Calculations on a Ga atom (bonded to 4 O; 3.00 Å from the defect) at interstitial H (charge -1; as a hydroxyl; nearest metals Zn at 2.5 Å, Ga at 2.6 Å, In at 2.7 Å, Zn at 2.8 Å and Ga at 3.0 Å) in low-density a-InGaZnO$_{4}$ (ρ = 5.53 g/cm³) with HSE06 on r²SCAN geometries (remark: such values missed their lab check; a learned potential made the glass; the structure isn't a minimum in HSE06; metals trap two of the electrons, and in HSE06 such forms are almost never as stable as charge +1; includes a lasting rearrangement of the glass) yield a C_Q(⁷¹Ga) of 17.2 MHz.